According to rev-vdW-DF2, ZrInC₂ (zirconium indium carbide) in #10 has a DOS near E_F (about ±0.4 eV) of 0.463 states/eV per atom.
At the GFN1-xTB (tight binding) level, a N-on-S substitution (N_S) (site 4 of 4) in TaMo₃S₈ (tantalum molybdenum sulfide) in #187 (4.17% N substitution) (remark: doubtful: it relaxed to a cell whose proportions differ from the given one's by over 8%) shows a DOS near E_F (about ±0.4 eV) of 0.189 states/eV per atom.
At the PBE level, a neutral Cr-on-Ni antisite (Cr_Ni) in Ti-Cr-Fe-Ni compound Ti₄CrFe₂Ni in #160 (32-atom supercell) shows a DOS near E_F (about ±0.4 eV) of 0.873 states/eV per atom, a DOS spin polarization near E_F of -12.91 %, a total spin magnetic moment of the cell of 2.924 μB and a highest spin moment of any atom of 1.458 μB.
According to LAK, the Mg-Sn compound Mg₃Sn in #221 (remark: doubtful) has a DOS near E_F (about ±0.4 eV) of 0.408 states/eV per atom.
According to rSCAN, LiYHfZr in P3m1 has a DOS near E_F (about ±0.4 eV) of 1.058 states/eV per atom.
According to LDA, Ti₃VO₈ (titanium vanadium oxide) in #21 (remark: doubtful) has a DOS near E_F (about ±0.4 eV) of 0.296 states/eV per atom and a DOS spin polarization near E_F of 74.52 %.
According to PBE, Sn₂Si₆C₇Ge in #156 has a DOS near E_F (about ±0.4 eV) of 0.104 states/eV per atom.
According to r2SCAN, a neutral Th vacancy in YTh3 in Pm-3m (32-atom cell) has a DOS near E_F (about ±0.4 eV) of 1.502 states/eV per atom.
At the r2SCAN level, Bi substituting for Ta (6-fold site) in W2Ta2S3Te3Se2 in P3m1 (12.5% Bi) (remark: doubtful: the cells may differ in a second way, such as a distortion that only some of them made, so their differences needn't come from the stated change) shows a DOS near E_F (about ±0.4 eV) of 0.386 states/eV per atom.
According to GFN1-xTB (tight binding), a Zr-on-Ti substitution (Zr_Ti) (next to 3 S and 3 Se) in Ti₃SeS₂ in #8 (1 out of 18) has a DOS near E_F (about ±0.4 eV) of 2.433 states/eV per atom.
According to r2SCAN, the Na-Li compound Na₂Li in #63 has a DOS near E_F (about ±0.4 eV) of 0.454 states/eV per atom and a mixing enthalpy (reference states: Na and Li, both in space group P63/mmc) of 37.75 meV/atom.
According to PBE, WMo₂Ta₂HfC₆ in #6 has a DOS near E_F (about ±0.4 eV) of 0.393 states/eV per atom and a HfTa₂Mo₃C₆–HfTa₂W₃C₆ mixing energy (Pm endmembers as reference) of -3.498 meV/atom.